Simulation summary

We ran PBEsol on r2SCAN geometries on the neutral N vacancy in NbN (niobium mononitride) in No. 187 (chemical potentials bounded by the elemental phases or spontaneous vacancy formation, competing compounds not considered) (remark: not checked against measurements) and found that its formation energy (N-rich) is 4.63 eV. We ran B3LYP-D4/C-PCM on the second transition state in the aqueous cleavage of the Si-Si bond of SiH(SiH3)(OH)-SiH3 (a cluster model of silicon) by water (helped by NH3) (3 further explicit waters, etchant at 1 mol/L, associative path; at this point: Si-Si breaks) and found that its Si-Si distance (bond to the leaving group) is 3.119 Å and its magnitude of the imaginary frequency is 56 cm-1. We ran PBEsol on r2SCAN geometries on the recoil ejection of OH from the surface of reconstructed amorphous InGaZnO₄ with OH (whole OH group kicked along the outward surface normal, 2 O–Zn bonds to the surface, group's O atom 0.61 Å below the topmost atom, 1.16 nm² cell, 0 K) (remark: not checked against measurements; a learned potential made the glass) and found that its frozen-atom removal energy (to take neutral OH far away with every atom frozen) is 4.99 eV. When cleavage along a (111) plane doped with Se at Ir sites in Ir (iridium) in No. 225 (3.91 Se atoms/nm² (1 per 4 primitive surface cells), charge-neutral supercell, cleaved between atomic layers 2.22 Å apart) is calculated with r2SCAN (remark: not checked against measurements), the relaxed work of separation (both faces together) is 3.21 J/m². When a neutral N atom on Ge's site in Cl-passivated Ge(110) (cell cross-section 1.36 nm² parallel to the surface) is calculated with RPBE//r2SCAN+rVV10 (remark: r2SCAN+rVV10 missed its lab check; includes a rearrangement of the surface; includes the strain of a crowded layer; other bonds change too; the dopant has lost some of that site's bonds), the segregation energy from the sixth atomic layer to the top atomic layer (negative if favourable) is -0.71 eV. We ran HISS on a Ru-on-Zn substitution in ZnO (zinc(II) oxide) (net magnetization 5 μB (q = +1), 4 μB (q = 0)) (remark: such values missed their lab check) and found that its emission width at 0 K (hole capture at charge 0) is 0.52 eV. We ran r2SCAN molecular dynamics on the recoil ejection of Al from the surface of clean Al(100) + 12.6 F/nm² (kick along the outward normal to the Al atom, which has 6 Al-F and 2 Al-Al bonds to the surface and lies 1.16 Å below the highest atom, 1.27 nm² cell at 0 K, one trajectory after a recoil of 13.11 eV) and found that its force pulling the Al back (at 62.16 fs) is 1.22 eV/Å, its force pulling the Al back (at 73.31 fs) is 1.50 eV/Å, its force pulling the Al back (at 89.49 fs) is 1.07 eV/Å, its force pulling the Al back (at 108.47 fs) is 0.43 eV/Å and its force pulling the Al back (at 131.36 fs) is 0.37 eV/Å. When the H interstitial paired with a Ge-on-La substitution in hexagonal lanthanum(III) oxide in No. 164 (charge +1, spin 1/2, about Cs symmetry, nucleus: O with 1 H at 0.98 Å and 5 La at 2.58 to 2.85 Å, 3.28 Å from the atom with the most spin) is calculated with PBEsol on HSE06 geometries (remark: this charge is never the stable one), the isotropic ¹⁷O hyperfine coupling a is -15.0 MHz, the axial ¹⁷O hyperfine coupling b (A∥ = a + 2b) is -3.24 MHz, the quadrupole coupling eQVzz/h of ¹⁷O is -6.42 MHz and the net spin on the atom (in its Voronoi cell) is 0.018 electrons. When the band of the Si-N stretch of NH bonded to Hf and Si (one mode per cell) at the reacting site after the step N-H* + Hf(NEtMe)4 → N-Hf(NEtMe)3* + HNEtMe on (0001) surface of β-Si₃N₄ bearing 6.0 NH₂ and 6.0 NH per square nanometer (cell covering 1.5 square nanometres) is calculated with PBEsol (remark: not checked against measurements; the product may have lower forms; rough, from few k-points), the infrared intensity (per cell, summed over both in-plane directions) is 110 km/mol. When Ge–Ge bond scission by HF₂⁻ in water for the germanium model cluster GeH₂(GeH₃)–GeH₃ (direct reaction in 1 M etchant without forming an adduct, 6 extra explicit solvent waters) is calculated with LC-ωPBE-D3(BJ)/SMD//B3LYP-D4 (remark: this method missed its lab check), the Gibbs energy of the reactant complex relative to the separated reactants (25 °C) is 24.6 kJ/mol, the Gibbs energy of the intermediate relative to the separated reactants (with the bond broken and a new group on the center, 25 °C) is 166.2 kJ/mol, the Gibbs energy of the second transition state relative to the separated reactants (H transfer, 25 °C) is 157.3 kJ/mol and the Gibbs energy of the product complex relative to the separated reactants (25 °C) is 35.8 kJ/mol. We ran HSE06-D3(BJ)//r2SCAN+rVV10 on the reaction Sr* + 2 F* + 2 Si(CH3)3(OCH3)(g) → Sr vacancy + Sr(OCH3)2(g) + 2 SiF(CH3)3(g) at a top Sr atom (originally bonded to 7 F) on (111) surface of SrF₂ (simulation cell with a 1.29 nm² cross-section parallel to the surface) (remark: r2SCAN+rVV10 missed its lab check on which materials etch) and found that its overall reaction energy per atom removed is 6.99 eV. When a Zn atom (bonded to 4 O; 1.98 Å from the defect) at an O vacancy (charge +2; the missing O was bonded to 1 In, 1 Ga and 1 Zn; nearest metals Ga at 1.9 Å, Zn at 2.0 Å, In at 2.6 Å, Ga at 3.3 Å and Ga at 3.3 Å) in amorphous In-Ga-Zn oxide (In:Ga:Zn = 2:1:2) is calculated with LAK on r2SCAN geometries (remark: such values missed their lab check; a learned potential made the glass; includes a lasting rearrangement of the glass), the quadrupole coupling C_Q of ⁶⁷Zn is -13.6 MHz.